DFT results

According to r²SCAN, Ti$_{4}$Co$_{3}$Zn (space group #47) has a single-crystal elastic constant C44 of 47.0 GPa, a single-crystal elastic constant C55 of 95.3 GPa and a single-crystal elastic constant C66 of 99.6 GPa.